Calculated properties

gas-phase reaction e + SiO(OH)$_{2}$ → Si(OH)$_{2}$ + O⁺ + 2e by B2GP-PLYP-D3(BJ)//ωB97X-D3(BJ) (remark: not checked against measurements) => thermochemical threshold energy at 0 K 19.37 eV
the gas-phase dissociative ionization e⁻ + IrBr(CO)2 → IrBr(CO) + CO⁺ + 2 e⁻ by PBE0-D3(BJ)//ωB97X-D3(BJ) (remark: not checked against measurements; includes a large, rough spin-orbit shift) => thermochemical threshold energy at 0 K 16.66 eV